Simulation summary

* Pt7Cu (Fm-3m), Pb substituting for Pt (next to 2 Cu and 10 Pt), 1.79% Pb: DFT-r2SCAN electronic density of states near the Fermi level (within about 0.4 eV) 1.067 states/eV per atom
* orthorhombic Li2Tl (No. 63): MS-PBEl electronic density of states near the Fermi level (within about 0.4 eV) 0.287 states/eV per atom
* tetragonal Ta4Nb3W (No. 123): OFR2 electronic density of states near the Fermi level (within about 0.4 eV) 1.274 states/eV per atom
* rhombohedral In4NAs2Sb (No. 160), neutral antisite antimony on the indium sublattice (SbIn) (next to 1 As and 3 N), 32-atom supercell: DFT-r2SCAN electronic density of states near the Fermi level (within about 0.4 eV) 0.140 states/eV per atom
* tetragonal Co8Pt (No. 139), neutral hydrogen in an interstitial position (H(i)), 27-atom supercell: DFT-r2SCAN electronic density of states near the Fermi level (within about 0.4 eV) 0.784 states/eV per atom, spin polarization P close to the Fermi level -68.79 %, total spin magnetic moment of the cell 46.19 Bohr magnetons, highest spin magnetic moment among all atomic sites 2.003 Bohr magnetons
* rhombohedral MnFe4Co3 (No. 166): DFT-r2SCAN electronic density of states near the Fermi level (within about 0.4 eV) 0.459 states/eV per atom, spin polarization P close to the Fermi level -28.32 %, highest spin magnetic moment among all atomic sites 3.217 Bohr magnetons
* monoclinic TaPd7 (No. 12), neutral palladium vacancy (VPd) (next to 8 Pd and 4 Ta), 32-atom supercell: r2SCAN+SOC electronic density of states near the Fermi level (within about 0.4 eV) 0.521 states/eV per atom
* tetragonal Mo10B4AsP (No. 97): r2SCAN+SOC electronic density of states near the Fermi level (within about 0.4 eV) 0.633 states/eV per atom, alloy formation enthalpy from the I4/mcm parent compounds Mo5B2P and Mo5B2As 1.227 meV per atom
* 4H-silver, substitutional magnesium (MgAg) (site 1 of 2), site fraction 1/48: DFT-PBEsol electronic density of states near the Fermi level (within about 0.4 eV) 0.264 states/eV per atom
* orthorhombic Nb3CN2 (No. 36), neutral niobium vacancy (VNb) (next to 1 C and 5 N), 24-atom supercell: optB88-vdW electronic density of states near the Fermi level (within about 0.4 eV) 0.352 states/eV per atom
* orthorhombic Ba2CuO3 (No. 71), niobium substituting for copper (NbCu), site fraction 1/5: vdW-DF3-opt2 electronic density of states near the Fermi level (within about 0.4 eV) 0.177 states/eV per atom
* rhombohedral Sc2SbS (No. 166): DFT-PBEsol electronic density of states near the Fermi level (within about 0.4 eV) 0.465 states/eV per atom
* tetragonal BaSrAu2As2 (No. 119): DFT-HSE06 electronic density of states near the Fermi level (within about 0.4 eV) 0.117 states/eV per atom
* Cu3Au-type TiPt3, lithium substituting for platinum (LiPt), site fraction 1/24: optB88-vdW electronic density of states near the Fermi level (within about 0.4 eV) 0.861 states/eV per atom
* CoCuAl3 (R3m), Ga substituting for Al (next to 3 Co), 1 in 21: DFT-r2SCAN electronic density of states near the Fermi level (within about 0.4 eV) 0.435 states/eV per atom, spin polarization P close to the Fermi level -27.94 %, total spin magnetic moment of the cell 11.97 Bohr magnetons, highest spin magnetic moment among all atomic sites 1.744 Bohr magnetons
* orthorhombic Nb12Pd3In (No. 47), neutral palladium vacancy (VPd) (site 2 of 2), 32-atom supercell: HISS electronic density of states near the Fermi level (within about 0.4 eV) 0.778 states/eV per atom
* tetragonal Ba5Sn2Bi (No. 140), neutral bismuth vacancy (VBi), 32-atom supercell: HSEsol electronic density of states near the Fermi level (within about 0.4 eV) 0.463 states/eV per atom
* orthorhombic Sc6Ru5Fe (No. 71), neutral antisite iron on the ruthenium sublattice (FeRu) (site 3 of 3), 24-atom supercell: DFT-r2SCAN electronic density of states near the Fermi level (within about 0.4 eV) 0.619 states/eV per atom, spin polarization P close to the Fermi level -23.75 %, total spin magnetic moment of the cell 7.173 Bohr magnetons, highest spin magnetic moment among all atomic sites 2.764 Bohr magnetons
* tetragonal LaPd2GaGe (No. 129): MS-B86bl electronic density of states near the Fermi level (within about 0.4 eV) 0.652 states/eV per atom
* rhombohedral La8Ge3AsTe4 (No. 166), neutral tellurium vacancy (VTe) (site 1 of 2), 32-atom supercell: DFT-PBEsol electronic density of states near the Fermi level (within about 0.4 eV) 0.418 states/eV per atom
* WPd12In3 (P4/mmm), neutral Pd vacancy (site 5 of 5), 32-atom cell: optB86b-vdW electronic density of states near the Fermi level (within about 0.4 eV) 0.528 states/eV per atom
* monoclinic ZrV2SnSe8 (No. 10): r2SCAN+D3(BJ) electronic density of states near the Fermi level (within about 0.4 eV) 0.508 states/eV per atom, spin polarization P close to the Fermi level 61.96 %, highest spin magnetic moment among all atomic sites 1.551 Bohr magnetons
* MgSc2Ru4Al (P4/mmm), Si substituting for Al, 1 in 4: DFT-HSE06 electronic density of states near the Fermi level (within about 0.4 eV) 0.664 states/eV per atom
* hexagonal NbRuGe (No. 187): optB88-vdW electronic density of states near the Fermi level (within about 0.4 eV) 0.566 states/eV per atom